DFT results

With DFT-PBEsol, we obtain for CsFeS2 (space group Immm) a largest atomic spin magnetic moment of 2.722 Bohr magnetons.
Calculations on ZnMn2O4 (space group I41/amd) (+2.4% uniaxial strain along [001], other dimensions held) with DFT-PBEsol (remark: not the ground state) yield a largest atomic spin magnetic moment of 3.620 Bohr magnetons, a strain energy of 2.794 meV atom⁻¹ and a uniaxial stress σ (positive in tension) of 3.786 GPa.